Formula & Case & Method & Remark & Base-10 logarithm of the binding constant K at 25 °C \\
\hline
reaction of [Ga(H2O)6]³⁺ with H2PO2⁻ in water to give [Ga(H2PO2)(H2O)5]²⁺ and H2O & ligand, in any protonation state: hypophosphite & LC-ωPBE-D3(BJ)/SMD//B3LYP-D4 with no outer waters & the same calculation in ωB97M-V/SMD missed its lab check; the method's mean absolute error on like measurements is 8.8 log units & 13.1 \\